Lu on Hf's site next to interstitial Cu in monoclinic HfO2 in P21/c (charge -1, spin 1/2, about C1 symmetry, nucleus: Hf with 7 O at 2.07 to 2.28 Å and 1 Cu at 2.69 Å, 2.69 Å from the atom with the most spin) was studied in r²SCAN on HSE06 geometries (remark: hardly checked against measurements for such a metal; this charge is never the stable one; the orbital term is left out, and may be large; the isotropic part lacks core polarization), where its isotropic ¹⁷⁷Hf hyperfine coupling a equals -5.66 MHz and its axial ¹⁷⁷Hf hyperfine coupling b (A∥ = a + 2b) equals 3.03 MHz.